{"compound": "CsRbBr₂F₂", "space_group": "I4mm", "method": "HSE06", "calculated width of the largest electronic gap close to E_F [eV]": 3.806, "calculated gap between the highest occupied and lowest unoccupied levels [eV]": 3.806}
{"compound": "Al₂NP", "space_group": "R3m", "method": "LDA", "calculated gap between the highest occupied and lowest unoccupied levels [eV]": 0.000}
{"compound": "Pt₄S₃Se₃Te₂", "space_group": "Cm", "system": "2D sheet, 1 layer thick", "method": "HSE06+D3(BJ)", "calculated bandgap [eV]": 0.5}
{"compound": "ZrPd14Bi", "space_group": "P4/mmm", "system": "neutral Pd vacancy (site 2 of 5), 32-atom cell, from the pure elements", "method": "r2SCAN", "energy of formation [eV]": 1.1}
{"compound": "BaPd₆Sb₄", "space_group": "P6̄m2", "method": "HSE12", "electronic density of states near the Fermi level (within about 0.4 eV) [states/eV per atom]": 0.342}
{"compound": "ZrSSe", "space_group": "P2/m", "system": "neutral S-on-Se antisite, 24-atom cell, from the pure elements", "method": "HSE06+D3(BJ)", "remark": "doubtful: it includes the strain energy of another functional's geometry", "energy of formation [eV]": -0.4}
{"compound": "SnHfNb₂S₈", "space_group": "P2/m", "system": "neutral Vac_Nb (site 1 of 2), 24-atom supercell, referenced to the pure elements", "method": "MS-B86bl", "remark": "doubtful: it includes the strain energy of another functional's geometry", "energy of formation [eV]": 4.2}
{"compound": "Ta₂Si", "space_group": "I4/mcm", "system": "Fe_Si, 1 of 8 replaced", "method": "vdW-DF", "remark": "doubtful: it includes the strain energy of another functional's geometry", "substitutional energy [eV]": 0.2}
{"compound": "Ga6P4AsSb", "space_group": "Pm", "system": "Si substituting for As, 1 in 4", "method": "PBEsol", "substitutional energy [eV]": 0.9}
{"compound": "SrMoNiP₂", "space_group": "I4̄m2", "system": "neutral Cᵢ, 25-atom supercell, referenced to the pure elements", "method": "r2SCAN", "energy of formation [eV]": 1.1}
{"compound": "geikielite (MgTiO3)", "space_group": "R-3", "system": "Te substituting for Mg, 1 in 8", "method": "PBEsol+DMFT", "largest lasting magnetic moment of any d shell in the paramagnetic regime [μ_B]": 0.456, "instantaneous d-shell moment (maximum over sites) [μ_B]": 1.256}
{"compound": "V₄Ni₂P₃", "space_group": "Amm2", "system": "(0 1 0)-oriented surface, 20.9 Å thick film", "method": "PBEsol", "E_vac − E_F [eV]": 4.2}